DFT results

Task: estimate the r2SCAN result for the (10-11) surface of rhombohedral Sr₁₄Al₈Ge₃ [R-3, #148] (terminated by SrAl (out of Sr₃Al₂) over Al, from the bulk band edges).
Answer: electron affinity χ 2.72 eV

Q: What does HSE06 give for the (11-20) surface of La3ZnAlS7 [P63] (ending in La over S, from the bulk band edges)?
A: The electron affinity χ is 1.52 eV.

Q: What does r2SCAN give for the (1 0 0) surface of orthorhombic Ag₃SbS₄ [Pmn2₁, #31] (terminated by AgS over AgSbS₂, from the bulk band edges)?
A: The electron affinity χ is 5.27 eV.

Q: What does HSE06 give for the (110) surface of Sr2ZnGe2O7 [P-421m] (ending in Sr over 2 O, from the bulk band edges)?
A: The electron affinity χ is 1.55 eV.